Simulation summary

Task: estimate the DFT (r2SCAN) result for Au impurity in VN (vanadium nitride) [P-6m2] (rich limits from the elemental reference phases or the onset of spontaneous vacancy formation, neglecting secondary compound phases) (remark: this method missed its lab check; this route is in doubt).
Answer: equilibrium activation energy of diffusion by V vacancies, from its most stable site (V-rich) 6.81 eV, equilibrium activation energy of diffusion by N vacancies, from its most stable site (V-rich) 5.03 eV, equilibrium activation energy of diffusion by V vacancies, from its most stable site (N-rich) 4.10 eV and equilibrium activation energy of diffusion by N vacancies, from its most stable site (N-rich) 13.16 eV

Task: estimate the RPBE on r²SCAN geometries result for Zr impurity in V2N (divanadium nitride) [P-31m] (rich limits from the elemental reference phases or the onset of spontaneous vacancy formation, neglecting secondary compound phases) (remark: the same calculation in r2SCAN missed its lab check).
Answer: equilibrium activation energy of diffusion by V vacancies, from its most stable site (V-rich) 4.74 eV and equilibrium activation energy of diffusion by V vacancies, from its most stable site (N-rich) 3.47 eV